First-principles data

| crystal | system | method | solution energy of Be on the B site [eV] | solution energy of Be on the B site at saturation [eV] | change in supercell volume on replacing one boron atom with beryllium [Å³] | Be_B–vacancy binding energy [eV] |
|---|---|---|---|---|---|---|
| AlB2-type MgB2 | dilute Be impurity | r2SCAN meta-GGA | 1.49 | 1.49 | 5.5 | 0.38 |